| Formula | Space group | Theory | Remark | Formation enthalpy [eV/atom] |
|---|---|---|---|---|
| SrMgAu<sub>2</sub>In<sub>2</sub> | P-3m1 | PET-MAD-S 1.6 (machine-learned potential) | - | -0.60 |
| W<sub>3</sub>N | P6<sub>3</sub>22 | rev-vdW-DF2 | - | -0.12 |
| Ta2WTi | Fm-3m | MS2 | - | 0.00 |
| ZnPb<sub>3</sub>O<sub>4</sub> | Pmm2 | r2SCAN+rVV10 | - | -1.24 |
| KRhSe2 | R-3m | r²SCAN | - | -0.87 |
| CdCuTeF | P4/nmm | PET-MAD-S 1.6 (machine-learned potential) | - | -0.97 |
| TaRuP | F-43m | PET-MAD-S 1.6+D3(BJ) (machine-learned potential) | - | -0.64 |
| HfRu<sub>2</sub>Al | R-3m | MS2 | doubtful: it includes the strain energy of another functional's geometry | -0.76 |
| Sc<sub>2</sub>NbSi<sub>2</sub> | P4/mbm | SevenNet-l3i5 (machine-learned potential) | - | -0.73 |
| Ti3Mo2Cu | P4/mmm | HSE | - | -0.05 |
| CsGaTe2 | C2/c | optB86b-vdW | doubtful: it includes the strain energy of another functional's geometry | -0.72 |
| Al<sub>4</sub>N<sub>3</sub>P | Pm | HSE | - | -1.06 |
| Sc<sub>2</sub>S | P-3m1 | GGA-PBEsol | - | -1.33 |
| AgIn<sub>2</sub> | P6<sub>3</sub>/mmc | HSE | - | -0.02 |
| Ca<sub>2</sub>O<sub>2</sub>BrCl | C2/m | rVV10 | - | -2.33 |
| Hf<sub>3</sub>TiPd<sub>2</sub> | P4mm | HSE | - | -0.55 |
| Tl<sub>2</sub>PbBr<sub>2</sub>I<sub>2</sub> | C2/m | GGA-PBEsol | - | -0.85 |
| Ca<sub>2</sub>MgAl<sub>3</sub> | R-3m | PET-MAD-S 1.6 (machine-learned potential) | - | -0.28 |
| Cr<sub>4</sub>PdGaS<sub>8</sub> | F-43m | r²SCAN | - | -0.94 |
| Tl<sub>2</sub>PtBr<sub>2</sub>Cl<sub>4</sub> | I4/mmm | r²SCAN | - | -0.94 |
| RbAlC2O6 | R-3 | r²SCAN | - | -2.11 |
| ScGa<sub>2</sub>AlN<sub>4</sub> | R-3m | OFR2 | - | -0.95 |
| Ba<sub>2</sub>PdCuSb<sub>2</sub> | P-6m2 | r²SCAN | - | -0.95 |
| SnGe5C2 | Cmm2 | GGA-PBEsol | - | 0.57 |